Computed values

When CH2 adsorbed on bare Cu(111) (coverage 1.14 per nm², intact) is calculated with r²SCAN+rVV10, the min. d(C–Cu), adsorbate C to surface Cu is 1.96 Å and the largest C-H bond length change upon adsorption is 0.029 Å.